Computed values

crystal & system & method & remark & smallest bonded O–Hf distance [Å] & O-Hf bond length (max) [Å] & O(surface)-Mo(adsorbate) bond distance [Å] \\
\hline
aminated m-HfO$_2$(001) with 3.8 bridging NH$_2$/nm² and 3.8 bridging OH/nm² & surface O atom (bonded to 2 Hf, and to Mo of the adsorbate; 0.4 Å below the adsorbate-free surface's top heavy atom) beside the adsorbed product of the step N-H* + MoO2Cl2 → N-MoO2Cl* + HCl, areal coverage of 0.95 per square nanometer & r²SCAN+rVV10 & the surface is metastable, as it has a lower form; the product may have lower forms & 2.09 & 2.11 & 2.00 \\